DFT results

At the transition-state theory on optB88-vdW//r2SCAN+rVV10 level, the reaction O-H* + Hf(NMe2)4 → O-Hf(NMe2)3* + HNMe2 (Hf(NMe2)4 = tetrakis(dimethylamido)hafnium) at a full inhibitor layer of aniline (bound by aniline + OH* → C6H6N* + H2O; 4.3 per nm²), less one molecule per cell, on a-InGaZnO4 with an OH site density of 6.9 sites/nm² (in-plane cell area 1.16 nm², pressure of the gas 10 Pa) (remark: not checked against measurements; one patch of a glass that a learned potential made; the slab has a lower form; with estimated vibrations) shows an Arrhenius activation energy for reaction from the adsorbed state (250 °C) of 0.85 eV, a log10(k/s⁻¹) from the adsorbed state at 250 °C of 0.8, a log10 of the back-reaction rate constant in s⁻¹ at 250 °C of 7.0 and a log10 of the reaction probability per surface collision at 250 °C of -8.1.
According to HSE06 on r2SCAN+rVV10 geometries, polar orthorhombic (Pca21) HfO2 with Mn on 3.12% of the cation sites and compensating vacancies on 1.56% of the O sites (zero stress, one Hf31MnO63 special quasirandom structure (SQS)) (remark: not checked against measurements) has a calculated E_gap (counting any defect levels) of 3.7 eV.
At the LAK on r2SCAN geometries level, an In atom (bonded to 5 O; to 6 O without the defect; 2.58 Å from the defect) at an O vacancy (charge +2; the missing O was bonded to 3 In and 2 Zn; nearest metals In at 2.5 Å, In at 2.5 Å, Zn at 2.5 Å, In at 2.6 Å and Zn at 2.7 Å) in amorphous indium zinc oxide with an atomic In:Zn ratio of 1:5 (remark: such values missed their lab check, which had only other elements; a learned potential made the glass) shows a C_Q(¹¹⁵In) of 148 MHz.
At the r2SCAN+rVV10 level, a parallel bilayer of CdI2-type ZnCl2 on H-MoTe2 with its upper layer shifted 7/12 of the cell's long diagonal from AbA AbC stacking (sites lettered from the bottom, anions in capitals, strained to a common lattice, AbA BcA is at 1/3) (remark: not checked against measurements) shows an energy with respect to AbA BcA stacking of 13.10 meV per unit cell, a d_int (distance between the layers' facing atomic planes) of 3.520 Å and a ΔV (top vacuum − bottom vacuum) of 134.5 mV.